Q: What does r2SCAN on r2SCAN+rVV10 geometries give for a polar o-phase (Pca21) Hf0.5Zr0.5O2 (100) film with 6 layers of metal ions and vacuum on both sides (polar axis c, Hf and Zr in alternate planes, 1×2 cell, bare, doped with 2 Sm for Hf and 1 O vacancy per 51 Å² cell, dopants in the outermost cation layer at the face with the lower vacuum level before doping) (remark: the same calculation in r2SCAN+rVV10 missed its lab check; the doped film is only metastable; the doped film is only metastable with the dopants in the middle; includes a rearrangement of a face with the dopants in the middle)?
A: The E_seg, energy with the dopants at the segregated site minus that with them at the film center is -0.715 eV per Sm.